At the GGA-PBE level, wurtzite InSb [#186] shows a lowest optical phonon frequency at Γ (imaginary shown as negative) of 29.99 cm-1. According to PET-MAD-S 1.6 (machine-learned potential), WTi3Si4 [Pmm2] has a lowest optical phonon frequency at Γ (imaginary shown as negative) of 72.56 cm-1.